1. CdI2-type SnSe2, 2D sheet, 4-layer: vdW-DF-cx E_vac − E_CBM 5.42 eV; vs measured: SnSe2 (P-3m1): electron affinity 5.18 eV (n-type)
2. MoPt2-type VPt2 (space group Immm), (001) surface, 12.6 Å film: PET-OMat-S (machine-learned potential) surface energy 2.05 J/m2
3. half-Heusler ScAuSn (space group F-43m), (110) surface, 11.3 Å film: PET-MAD-S 1.6 (machine-learned potential) surface energy 1.40 J/m2
4. Ti2HgSn, (110) thin film, approximately 7 Å in thickness, {101}-oriented with respect to the parent tetragonal axes: DFT (PBE) density of states N(E) averaged over approximately E_F ± 0.2 eV 1.316 states/eV per atom
5. CuAl7 (space group R-3m), neutral Cu vacancy, 32-atom cell: DFT (PBE) density of states N(E) averaged over approximately E_F ± 0.4 eV 0.382 states/eV per atom
6. In4SbP3 (space group P-43m, no. 215), neutral vacancy on the indium sublattice (V_In), 32-atom simulation cell, with respect to the elemental phases: r2SCAN+rVV10 (remark: doubtful: it includes the strain energy of another functional's geometry) E_form 3.22 eV
7. Si3C2Ge (space group C2221), (110) surface, 4.5 Å film: DFT (PBE) (remark: doubtful: it includes the strain energy of another functional's geometry) surface energy 1.18 J/m2
8. HfZr3CN3 (space group R3m, no. 160), tantalum atom occupying a zirconium lattice site (Ta_Zr) (site 2 of 3), 1 out of 12: DFT (PBE) density of states N(E) averaged over approximately E_F ± 0.4 eV 0.305 states/eV per atom
9. Ni3S2 (space group R32, no. 155), (10-11)-oriented surface, 12.2 Å thin film: DFT (PBE) mean distance to the closest neighbouring atom 2.231 Å, slab thickness between the outermost nuclei 10.23 Å, minimum atomic pair distance r_min 2.199 Å
10. W3TeS5 (space group Cm, no. 8): rev-vdW-DF2 mean nearest-neighbour (NN) distance of sulfur for a coordination number of 3 2.420 Å, mean nearest-neighbour (NN) distance of tellurium for a coordination number of 3 2.727 Å
11. B3N2P (space group Cm, no. 8): MACE-MPA-0 (machine-learned potential) (remark: doubtful) softest optical mode frequency at q = 0 (negative if unstable) 121.7 1/cm
12. PdSeS (space group P21/c, no. 14), neutral vacancy on the palladium sublattice (V_Pd) (site 1 of 2), 24 atoms/cell: DFT (PBEsol) mean outward displacement of first-shell atoms from the defect site 0.086 Å, maximum displacement of a host atom from its unrelaxed position 0.336 Å
13. GeSi3 (space group R-3, no. 148): PBE+D2 density of states N(E) averaged over approximately E_F ± 0.4 eV 0.138 states/eV per atom
14. PbSn3O4, antimony atom occupying a lead lattice site (Sb_Pb) in a sheet, 1 out of 4: PET-OMat-S (machine-learned potential) energy of substitution 0.40 eV
15. ScAlN2 (space group C2/m, no. 12), (010)-oriented surface, 7.6 Å thin film: HSE06 hybrid DFT calculated VBM–CBM gap 1.78 eV
16. GeP (space group C2/m, no. 12), 2D sheet, 2-layer: PBE+D3(BJ) E_vac − E_CBM 4.21 eV
17. LiLa3Ag4 (space group Im-3m): PW91 ΔE_f -0.13 eV atom⁻¹
18. Sb4Se3S3, 2D sheet: DFT (PBE) E_vac − E_CBM 4.34 eV
19. zinc-blende AlAs (space group F-43m), (110) surface, 10.1 Å film: PBE0@PBE calculated VBM–CBM gap 2.05 eV; vs measured: bulk AlAs (F-43m): band gap 2.16 eV (approximate)
20. MgSiAs2 (space group P3m1, no. 156), (11-20)-oriented surface, 6.0 Å thin film: DFT (PBEsol) workfunction 5.13 eV
21. ZrTiSi2 (space group Pmn21, no. 31): DFT-LDA density of states N(E) averaged over approximately E_F ± 0.2 eV 0.306 states/eV per atom
22. ZnCd2Hg3S3Te3 (space group Cm, no. 8): PET-OMat-S (machine-learned potential) B_0 41 GPa
23. Fe3CoB2 (space group Fmm2, no. 42), manganese atom occupying an iron lattice site (Mn_Fe) (next to 4 B, 3 Co and 8 Fe), 8.33% Mn doping, +1.6% biaxial strain in the (010) plane ({110} in the parent tetragonal cell): DFT-LDA unit-cell edge length a 4.154 Å, b-axis lattice constant 6.856 Å, lattice parameter c 7.113 Å, mean dopant–neighbour distance over the 15 closest atoms 2.435 Å, ΔV/V (per-atom volumes) 0.170 %
24. NaO4I (space group C2/c), F substituting for O, 1 in 16: r2SCAN meta-GGA unit-cell edge length a 7.427 Å, b-axis lattice constant 11.74 Å, lattice parameter c 5.267 Å, d_avg (doped site to nearest atom) 2.199 Å, ΔV/V (per-atom volumes) 1.138 %
25. A-type Y2O3 (space group P-3m1), (11-20) surface, 5.5 Å film: r2SCAN+D3(BJ)-ATM surface energy 1.85 J/m2; vs measured: Y2O3 (cubic, Ia-3): mean surface energy 1.66 J/m² (surface enthalpy)
26. In2AlGaO6 (space group Cm, no. 8): DFT (PBEsol) electron effective mass 0.25 mₑ
27. HgS (space group P63mc, no. 186), (10-10)-oriented surface, 10.8 Å thin film: DFT (PBEsol) E_vac − E_CBM 5.02 eV
28. Ti2GaC MAX phase (space group P63/mmc, no. 194), neutral vacancy on the gallium sublattice (V_Ga), 32 atoms/cell: vdW-DF-cx density of states N(E) averaged over approximately E_F ± 0.4 eV 0.468 states/eV per atom
29. Al2AsP (space group Pmc21, no. 26), (010)-oriented surface, 20.4 Å thin film: DFT (PBEsol) mean distance to the closest neighbouring atom 2.386 Å, slab thickness between the outermost nuclei 18.66 Å, minimum atomic pair distance r_min 2.361 Å
30. WMoTe4 (space group P-6m2, no. 187): DFT (PBEsol) calculated largest gap near E_F 0.721 eV, calculated gap between the highest occupied and lowest unoccupied levels 0.721 eV
31. rutile MgF2, neutral vacancy on the magnesium sublattice (V_Mg), 24-atom simulation cell, +1.5% equibiaxial strain parallel to (001): DFT (PBEsol) net magnetic moment of the simulation cell (spin only) 1.999 Bohr magnetons, highest spin magnetic moment among all atomic sites 0.363 Bohr magnetons
32. Na5Li3O4 (space group P-43m): PBEsol+D3(BJ) (remark: doubtful) orientationally averaged effective hole mass (harmonic average) 1.552 mₑ